Computed values

Compound  Symmetry  Case  Theory  Remark  Result
a-GaZnO (Ga:Zn = 1:1)  -  Ga atom (with a share of the trapped electrons; neighbours O at 1.86, 1.93 and 2.02 Å; nearest metal Zn at 2.50 Å; 3.48 Å from the defect) at interstitial H (charge -1; as a hydroxyl; nearest metals Zn at 2.4 Å, Zn at 2.4 Å, Zn at 2.6 Å, Zn at 2.7 Å and Zn at 3.2 Å)  HSE06 on r²SCAN geometries  such values missed their lab check; a learned potential made the glass; metals trap two of the electrons; includes a lasting rearrangement of the glass  C_Q (e²qQ/h) of ⁷¹Ga -31.1 MHz; EFG asymmetry parameter η 0.64
amorphous In-Zn oxide (In:Zn = 5:1)  -  In atom (bonded to 5 O; 2.87 Å from the defect) at an O vacancy holding two H (charge 0; as two H on metals; the missing O was bonded to 3 In; nearest metals In at 2.0 Å, In at 2.3 Å, In at 2.5 Å, Zn at 2.9 Å and In at 3.4 Å)  HSE06 on r²SCAN geometries  such values missed their lab check, which had only other elements; a learned potential made the glass  quadrupole coupling constant C_Q of ¹¹⁵In 157 MHz
the reaction SiBr2Cl2* → SiBr2Cl* + Cl* on Sc/Si-terminated ScSi(010) (axes c < a < b)  -  -  harmonic transition-state theory on RPBE//rev-vdW-DF2  it probably has a faster way to split; only an estimate, as no saddle converged; a reactant or product has no intact minimum  log10 of the reverse rate constant in s⁻¹ at 300 °C, per site at unit coverages -16.6
zinc-blende CdTe  F-43m  Au on Cd's site, net spin 1 μB at charge 0 and 0 μB at charge -1  HSE06 hybrid DFT  such values missed their lab check  relaxation energy in charge state 0, from the equilibrium geometry of charge state -1 0.12 eV; SHR in charge state 0, from the geometry of charge state -1 14; ħω_eff, charge state q = 0, along the 0/-1 configuration coordinate 7 meV; relaxation energy in charge state -1, from the equilibrium geometry of charge state 0 0.15 eV; SHR in charge state -1, from the geometry of charge state 0 16; ħω_eff, charge state q = -1, along the 0/-1 configuration coordinate 8 meV
bare monoclinic HfO2(-111)  -  reaction Si2H6 → SiH3* + SiH3* (dissociative adsorption), 1.31 nm² cell  rev-vdW-DF2//r²SCAN+rVV10  not checked against measurements  binding energy of the reactant to the surface (negative if bound) -0.84 eV; energy change on forming the product from the separated reactants -1.25 eV
monoclinic ZrO2  P21/c  Cu on Zr's site, net spin 2 μB at charge +1 and 1 μB at charge 0  HISS  the same atoms are lower as another defect; the host also self-traps holes; such barriers missed their lab check, and real ones can be far lower  classical thermal barrier for hole capture from the 1D configuration-coordinate model, starting charge state 0 0.01 eV; Marcus-theory energy barrier to hole capture, initial charge 0 0.01 eV
non-crystalline In–Ga–Zn oxide with [In]:[Ga]:[Zn] = 2:1:1  -  O atom (neighbours Ga at 1.82 Å (which has 4 O), In at 2.13 Å (6 O), In at 2.31 Å (5 O); 2.36 Å from the defect) at an O vacancy (charge 0; the missing O was bonded to 2 Ga and 1 Zn; nearest metals Ga at 1.4 Å, Ga at 1.5 Å, Zn at 2.1 Å, Ga at 2.8 Å and Ga at 3.7 Å), spectral broadening 1 eV, measured ZnO peak used as the energy calibration standard  LAK with a full core hole on r²SCAN geometries  such values missed their lab check; a learned potential made the glass  photon energy at which the O K-edge absorption cross section first reaches 0.25 Mb 531.96 eV; absorption-weighted mean photon energy ⟨E⟩ at the O K edge from 528 to 548 eV 538.36 eV; energy position E_max of the only O K-edge XAS maximum 534.4 eV
elementary reaction TiF4(ads) + SiI3(ads) → TiF3(ads) + SiFI3(ads) on the Si/Ti-terminated (131) surface of C54-TiSi2 in the a < b < c setting  -  -  optB88-vdW//rev-vdW-DF2  this method puts whole depositions too far uphill; an adsorbate has partly split; close to its periodic image, so may depend on the cell's size  reaction energy for separately adsorbed reactants and products 0.19 eV
the reactant complex of the gas-phase protolysis Al(CH3)3 + (CH3)2NNH2 → Al(CH3N(CH3)NH)(CH3)2 + CH4  -  singlet  PW6B95-D3(BJ)//ωB97X-D3(BJ)  not checked against measurements  enthalpy minus the summed enthalpies of the isolated reactants, all at 298 K -108.1 kJ mol⁻¹
a-Al2O3/bixbyite In2O3(001)  -  Al atom (bonded to 4 O at 1.71 to 1.81 Å; 2.5 Å from the defect's centre; 0.7 Å into the amorphous Al2O3 from the interface) at an O vacancy (charge +2; 1.9 Å into the amorphous Al2O3 from the interface) in a stack  HSE06 ΔSCF  atoms' shifts narrowly missed their lab check; one small model of the interface; includes a wider rearrangement of the stack; the frozen core made Al's shifts 12% off in test molecules  Al 2p BE shift vs. the same atom without the defect 0.58 eV
free-standing α-PbO2-type (Pbcn) GeO2(100) slab with 2 cation layers  -  indices in the a, b, c = 4.3, 5.3, 4.8 Å setting, adsorbate-free  PBEsol on r²SCAN+rVV10 geometries  not checked against measurements; the film left that phase as it relaxed, and what it became depends on the search  surface excess energy per unit area relative to the parent crystal, averaged over both sides 1.432 J/m2; relative energy with respect to the bulk rutile phase (P42/mnm) 1233.2 meV per cation; absolute value of the vacuum-level discontinuity across the film 0.00 eV
the reaction COH* → CO* + H* on Si/Ti-terminated Ti5Si3(0001)  -  -  rev-vdW-DF2  this method missed its lab check; the program warned about an electronic state  activation barrier relative to the adsorbed reactant 0.30 eV
IrO2  P42/mnm  diffusion of interstitial B, along [001], the fastest diffusion direction, p(B2H6) = p(H2) = 1 bar, assuming a dilute solution and no compound formation  r²SCAN + harmonic transition-state theory  not checked against measurements; beyond the dilute limit, so only a formal value  log10 permeability in atoms/(m·s) at 100 °C 15.1; log10 permeability in atoms/(m·s) at 400 °C 20.7; log10 permeability in atoms/(m·s) at 800 °C 23.4
a-SiO2 with 1.4 free OH/nm²  -  ligand transfer O* + BBr3 → O-BBr2* + Br*, which hands Br to a top Si atom (originally bonded to 4 O), 1.45 nm² surface cell  r²SCAN+rVV10  not checked against measurements; one patch of a glass that a learned potential made; the site is in a strained three-membered ring; the surface is metastable, as it has a lower form  adsorption energy E_ads prior to reaction, with negative values for exothermic adsorption -0.59 eV; product energy with respect to the separated reactants -1.98 eV
AlMo3  Pm-3n  Cr3Si-type crystal, [110] shear loading on (001), cell otherwise free to relax  GGA-PBEsol  -  shear force per unit deformed area at 1.4% shear strain 1.56 GPa; shear force per unit deformed area at 3.5% shear strain 3.89 GPa; shear force per unit deformed area at 7% shear strain 7.66 GPa; shear force per unit deformed area at 10.5% shear strain 11.2 GPa; shear force per unit deformed area at 14% shear strain 14.5 GPa; shear force per unit deformed area at 17.5% shear strain 17.3 GPa
Ti substituting for Ru at the coincidence interface of RuAl(110) with Si-terminated 3C-SiC(111)  -  1 solute per 1.64 nm², 13:20 surface unit cell match, twist angle 16.1°, SiC strain 0.8% and -1.3%  RPBE  not checked against measurements; an idealized interface, with no sites tried inside the SiC  minimum segregation energy over all sites, relative to a substitutional site in bulk RuAl (negative if bound) -0.46 eV
Rh-substituted NbSi2(10-12) (Si-terminated, one Si → Rh, site depth 4.1 Å)  -  -  rev-vdW-DF2  -  Δz of Rh from the topmost clean-surface atoms (positive outward) -3.98 Å; off-site relaxation distance of rhodium 0.16 Å; minimum Rh–Si interatomic distance 2.48 Å; minimum Rh–Nb interatomic distance 2.66 Å; net Bader charge of Rh -0.87 e; largest shift in a host atom's position 0.23 Å
anatase TiO2  -  Ni on the Ti site, net spin moment: 1 μB for charge -1, 2 μB for charge -2  r2SCAN meta-GGA  the carrier changes its orbital on the way; such barriers missed their lab check, and real ones can be far lower  classical e⁻ capture barrier (CCD curve crossing, q_initial = -1) 0.02 eV; Marcus barrier for conduction-band electron capture by the -1 charge state 0.02 eV
single Mo adatom at an A step (with a square microfacet) of fcc Co(111)  -  -  RPBE  the same calculation in r2SCAN+rVV10 missed its lab check on metal adatoms; the adatom is metastable, as it's lower once it enters or rearranges the surface; functionals disagree on its spin  adatom adsorption energy at the lower step edge, referenced to the isolated atom (negative if bound) -4.196 eV
bare β-Ga2O3(010)  -  O atom (in ClMoO2; bonded to Mo) of reacted MoO2Cl2 (split into ClMoO2 (on Ga and O) and Cl (on Ga)), coverage 0.73 per nm²  r²SCAN ΔSCF on r²SCAN+rVV10 geometries  its lab check passed, but had no case like this; the surface is metastable, as it has a lower form; other products may be lower; less sure, as electrons probably drifted into a level that the hole pulls down  EB(O 1s) (adsorbate-free surface E_vac = 0, calibrated to one experimental line) 536.84 eV; ΔBE(O 1s) vs. the substrate peak 0.50 eV; core-hole screening contribution to the O 1s BE shift relative to the substrate signal -0.54 eV
Ga vacancy near the interface of coherently strained Al0.25Ga0.75N on GaN(0001)  -  3.5 Å into Al0.25Ga0.75N from interface 2, the N-polarity (000-1) surface of GaN adjoining Al0.25Ga0.75N, 4 N first neighbours  TASK  one site in one model; one charge is only metastable; a broken-symmetry spin state; the same calculation in HSE06 missed its lab check  trap energy ET − EV for the +1/0 transition, with respect to the GaN valence band -0.05 eV
solid Ti2(C6H15NSi)2(NMe2)4 (C6H15NSi has SMILES CC[Si]([N-2])(CC)CC)  -  P21/c molecular crystal with 2 formula units in the primitive unit cell  rev-vdW-DF2  this method missed its lab check on differences between like compounds; melting and decomposition are ignored; this method overstates metal-organics' vapor pressures, on average over tenfold; this functional's sublimation energies depend on the pseudopotentials  log10 of the 200 °C saturation vapor pressure in Pa 0.6
gas-phase ion-pair formation e⁻ + TaCl4(Me-amd) → TaCl3(Me-amd)⁺ + Cl⁻ + e⁻  -  Me-amd: N,N'-dimethylacetamidinato  B2GP-PLYP-D3(BJ)//ωB97X-D3(BJ)  not checked against measurements  thermochemical threshold Eth(0 K) 6.33 eV
reaction Hf(HCl)Cp(NH)Cl2* → HfCp(NH)Cl2* + HCl* on Hf/N-terminated HfN(100)  -  -  harmonic transition-state theory on RPBE//rev-vdW-DF2  an adsorbate's ring lies on the surface, and has nearly left its metal; the barrier may be far too high, as the path may not begin at the reactant's lowest pose; only an estimate, as no saddle converged; a reactant or product has no intact minimum  log10 of the rate constant of the forward reaction in s⁻¹ at 200 °C 11.1; log10 of the rate constant of the forward reaction in s⁻¹ at 300 °C 11.3; log10 of the rate constant of the forward reaction in s⁻¹ at 400 °C 11.5
reaction Rh(cod)(Cp)* → Rh(cod)* + (Cp)* on Rh(111) precovered with 7.6 O per nm²  -  1.57 nm² cell, cod: 1,5-cyclooctadiene  harmonic transition-state theory on r²SCAN+rVV10//rev-vdW-DF2  the same calculation in rev-vdW-DF2 missed its lab check on clean surfaces' barriers; the layer has a lower arrangement that the search missed; the energy of spin polarization is rev-vdW-DF2's; the search may have missed a lower arrangement of the layer; the path may rise further; any barrier to entering the layer is left out; only an estimate, as no saddle converged; the slab's lower magnetic state isn't used; may be too fast, as any rise to the separated fragments isn't counted  log10(sr) at 300 °C, with sr the reactive sticking coefficient without blocking by the layer -0.3
ZnInGaO4  R3m  Br on O's site, ordered model, (1 Ga + 3 Zn)-coordinated O site, charge +1, no free-carrier scattering, 1e20 defects/cm³, 300 K, relaxation-time approximation  PBEsol (partly with r²SCAN force constants) + T-matrix and Boltzmann transport  the same calculation in r2SCAN missed its lab check on dopants that give free carriers; the defect's scattering is probably a little low; the real, disordered material conducts heat much less well  phonon frequency at 50% cumulative lattice thermal conductivity 1.3 THz; cutoff phonon mean free path for 50% accumulation of κ_lat 220 nm
a bilayer of GaSe-type Ga2SSe (Se-Ga-Ga-S from the bottom) on GaSe in AbbA BccB stacking  -  sites lettered from the bottom, anions in capitals, strained to a common lattice  r²SCAN+rVV10  not checked against measurements  calculated VBM–CBM gap 2.13 eV
h-BN  -  B antisite on the N site, net spin moment: 1 μB for charge +1, 0 μB for charge 0  HISS  this method missed its lab check  (+/0) level relative to the valence band maximum 0.70 eV; (+/0) level's depth below the conduction band minimum 5.56 eV
GaN  -  F–Cd complex (F_N–Cd_Ga), charge 0, spin 1/2, about C1 symmetry, nucleus: Ga with 3 N at 1.94 to 1.96 Å, with the most spin  HSE06 hybrid DFT  this charge is never the stable one; the isotropic part lacks core polarization  gallium-69 hyperfine parameter along the principal axis of weakest coupling 1544 MHz; gallium-69 hyperfine parameter along the principal axis of second-strongest coupling 1546 MHz; ⁶⁹Ga principal hyperfine coupling constant (largest in magnitude) 1770 MHz
Si2CN4  Aea2  Pd on the C site  r²SCAN with HSE06 band edges  such peaks were too low in GaN  emission maximum assuming radiative electron capture by a center of charge 0 2.16 eV
a-InGaO (In:Ga = 3:1)  -  In atom (with a share of the trapped electrons; neighbours O at 2.15, 2.23 and 2.44 Å; H at 1.99 Å; nearest metal In at 2.95 Å; 1.55 Å from the defect) at an O vacancy with one H 2.6 Å away (charge -1; as H on metal; the missing O was bonded to 3 In; the metals nearest to the vacant site are In at 1.6 Å, In at 2.2 Å, In at 2.5 Å, In at 2.8 Å and Ga at 3.0 Å)  r2SCAN meta-GGA  not checked against measurements; a learned potential made the glass; it may ionize in a larger cell; metals trap two of the electrons, and in HSE06 such forms are almost never as stable as charge +1; without the cell's charged background, about 0.2 eV higher per unit of positive charge; with the core hole its sign may differ  In 1s XPS binding energy shift (initial-state approximation) referenced to the mean of all In sites in the defect-free film 0.52 eV; initial-state In 1s core-level binding energy shift relative to the same atom in the defect-free structure 0.14 eV
vacancy-compensated Y-doped Pca2₁ HfO2, Y on 6.25% of cation sites and vacancies on 1.56% of O sites  -  (001) thin film, in-plane biaxial strain +2%, one Hf30Y2O63 quasirandom supercell, homogeneous ferroelectric switching with the path passing through the tetragonal polymorph  HSE06 on r²SCAN+rVV10 geometries  not checked against measurements; the tetragonal structure is no minimum here, so the path may pass by others  energy barrier to polarisation reversal, ΔEb 50.1 meV per formula unit